- BaRa₃O₄ [Cmmm, no. 65], on the lattice of Ra3SrO4: r²SCAN+D4 lowest optical-branch frequency at the BZ center (negative for an imaginary mode) 39.74 cm-1, mean electronic dielectric constant ε_∞ 3.963, isotropically averaged refractive index n(λ → ∞) 1.991
- SnPb₂Mg₂S₅ [R3m, no. 160], at 3 GPa: DFT-r2SCAN lowest optical-branch frequency at the BZ center (negative for an imaginary mode) 38.94 cm-1
- TaAu₃Se₄ [P4̄3m, no. 215]: DFT-HSE06 lowest optical-branch frequency at the BZ center (negative for an imaginary mode) 30.23 cm-1
- CuF [I4/mmm, no. 139]: rVV10 lowest optical-branch frequency at the BZ center (negative for an imaginary mode) 56.80 cm-1
- Ti5VAl2C4 [P-3m1]: DFT-PBEsol lowest optical-branch frequency at the BZ center (negative for an imaginary mode) 77.65 cm-1, e-ph resistivity at 300 K (I ∥ ab) 16.10 micro-ohm cm, e-ph resistivity at 300 K (I ∥ c) 53.71 micro-ohm cm, electron-phonon coupling constant λ 0.182, electronic mean free path at T = 300 K 10.80 nm
- Mg₂Ca₂AsS₂Cl [Imm2, no. 44]: DFT-r2SCAN lowest optical-branch frequency at the BZ center (negative for an imaginary mode) -90.38 cm-1, mean electronic dielectric constant ε_∞ 5.326, isotropically averaged refractive index n(λ → ∞) 2.308
- AlKSbH [R3m, no. 160], -2% biaxial strain in the (0001) plane: DFT-PBEsol lowest optical-branch frequency at the BZ center (negative for an imaginary mode) 88.67 cm-1, mean electronic dielectric constant ε_∞ 6.998, isotropically averaged refractive index n(λ → ∞) 2.645, birefringence (n_e − n_o) -0.664
- AlIn₃As₂Sb₂ [P3m1, no. 156]: GAM lowest optical-branch frequency at the BZ center (negative for an imaginary mode) 32.57 cm-1